First-principles data

BaMgSb (P4/nmm), (112) surface by r2SCAN meta-GGA => surface energy 0.35 J/m2
KSbF6 (P42/mcm), (101) surface by r2SCAN meta-GGA => surface energy 0.18 J/m2
(112) scheelite-type LuVO4 surface (I4_1/a, #88) by r2SCAN meta-GGA => surface energy 1.06 J/m2
(01-11) Sc3MgCu8 surface (P3m1, #156) by r2SCAN meta-GGA => surface energy 1.63 J/m2
(210) BaTaO3 surface (Pm-3m, #221) by r²SCAN+rVV10 => surface energy 1.58 J/m2
Cd6ZnSb2Te4 (P21/c), (001) surface by r²SCAN+rVV10 => surface energy 0.47 J/m2
(0001) Sr2CuO2Cl surface (R-3m, #166), another cut of the same face by r2SCAN meta-GGA (remark: may be polar) => surface energy 1.47 J/m2
YTh2 (P6/mmm), (21-30) surface by r2SCAN meta-GGA => surface energy 1.25 J/m2
(100) CuCdAlTe3 surface (Cm, #8) by r²SCAN+rVV10 (remark: may be polar) => surface energy 0.50 J/m2
Zn4Sb2Te3 (P-4m2), (113) surface by r²SCAN+rVV10 => surface energy 0.49 J/m2
(103) TaNi2 surface (I4/mmm, #139), spin-restricted by DFT (PBEsol) => surface energy 2.96 J/m2
RuAl3Ge2 (Pbcn), (010) surface by r2SCAN meta-GGA => surface energy 1.41 J/m2
(100) rocksalt YS surface (Fm-3m, #225) by r²SCAN+rVV10 => surface energy 0.83 J/m2
(100) Rb2CuAsSe4 surface (I-4, #82) by r2SCAN meta-GGA => surface energy 0.22 J/m2
wolframite-type ScTaO4 (P2/c), (010) surface by r2SCAN meta-GGA => surface energy 1.04 J/m2
(13-3) Cu8OsSi3Se12 surface (P1, #1) by r2SCAN meta-GGA (remark: may be polar) => surface energy 0.39 J/m2
(001) KGdRu3GeSi2 surface (P4/nmm, #129) by r2SCAN meta-GGA => surface energy 0.07 J/m2
CuSiO3 (P-1), (011) surface by r²SCAN+U+rVV10 => surface energy 1.20 J/m2
LiPtSc6I12 (R-3), (13-41) surface by r²SCAN+rVV10 (remark: may be polar) => surface energy 0.30 J/m2
(211) CdNi2O4 surface (I4_1/amd, #141) by r2SCAN meta-GGA (remark: may be polar) => surface energy 1.16 J/m2
(112) Al3F11 surface (I4_1/amd, #141) by r2SCAN meta-GGA (remark: may be polar) => surface energy 1.08 J/m2
U2B2O8(SeO3) (P-1, #2), (100) surface plane, another cut of the same face by r²SCAN+D4 (remark: perhaps lowered by a distortion) => surface energy 0.16 J/m2
TlZnB5O10 (P21/c), (10-1) surface by r2SCAN meta-GGA => surface energy 0.87 J/m2
(221) Ta2WB2 surface (P4/mbm, #127) by r2SCAN meta-GGA => surface energy 3.74 J/m2